First-principles data

hafnia (HfO2) (Pca2_1), vacancy-Y pair (v_O–Y_Hf), charge 0, spin 1/2, on the O site with 3 Hf at a mean 2.10 Å, about C1 symmetry, nucleus: O with 4 Hf at 2.04 to 2.25 Å, 5.46 Å from the atom with the most spin | HSE06 (remark: the electron may be partly the host's own) | ¹⁷O Fermi contact term -9.59 MHz | anisotropic ¹⁷O hyperfine coupling constant b (A∥ = a + 2b) -1.54 MHz | ¹⁷O NQCC -1.12 MHz | EFG asymmetry parameter η 0.39 | N↑ − N↓ in the atom's Voronoi cell 0.009 electrons | PAW-sphere s spin population of the atom 0.001 electrons
θ-Al2O3 (C2/m), Mg on Al's site next to a vacancy of O, charge 0, spin 1/2, on the O site with 3 Al at a mean 1.83 Å and the Al site with 6 O at a mean 1.93 Å, about C1 symmetry, nucleus: O with 4 Al at 1.78 to 1.99 Å, 1.78 Å from the atom with the most spin | DD-PBE0 on HSE06 geometries (remark: this charge is never the stable one) | ¹⁷O Fermi contact term -18.2 MHz | anisotropic ¹⁷O hyperfine coupling constant b (A∥ = a + 2b) -3.44 MHz | ¹⁷O NQCC -1.12 MHz | N↑ − N↓ in the atom's Voronoi cell 0.019 electrons